Calculated properties

Crystal	Space group	System	Method	Calculated largest spacing between adjacent energy levels near the Fermi level [eV]	Calculated ε(lowest unoccupied) − ε(highest occupied) [eV]
In4AlPAs4	I-4m2	-	HSE	0.958	0.958
BaGaGeH	P3m1	neutral germanium interstitial ($\mathrm{Ge_{i}}$), 36-atom cell	HSE	0.417	0.000